Calculated properties

Task: estimate the r2SCAN on HSE06 geometries result for Zn substituting for La (ZnLa) in A-La2O3 (charge -2, spin 1/2, about Cs symmetry, nucleus: La with 7 O at 2.39 to 2.73 Å, 5.54 Å from the atom with the most spin) (remark: this charge is never the stable one; the isotropic part lacks core polarization).
Answer: isotropic HFCC for lanthanum-139 27.6 MHz and ¹³⁹La dipolar hyperfine term A_dip (A∥ = A_iso + 2A_dip) 0.98 MHz